{"compound": "α-P4S3", "space_group": "Pnma", "method": "OFR2", "formation energy [eV/atom]": -0.14, "measured": "formation enthalpy = -224.6 kJ/mol (298 K)"}